Task: estimate the r2SCAN meta-GGA result for orthorhombic NaY(BH4)4 (C222_1).
Answer: number of 4d electrons per yttrium atom in filled states 1.6, occupied Y 4d band center relative to the valence band maximum -1.79 eV, number of 2p electrons per boron atom in filled states 2.7, occupied B 2p band center relative to the valence band maximum -0.87 eV, number of 1s electrons per hydrogen atom in filled states 1.0 and occupied H 1s band center relative to the valence band maximum -2.00 eV

Q: What does r2SCAN meta-GGA give for CuCr4GeS8 (F-43m)?
A: The number of 4p electrons per germanium atom in filled states is 2.0, the number of 3p electrons per sulfur atom in filled states is 4.7 and the occupied S 3p band centre relative to EF is -4.34 eV.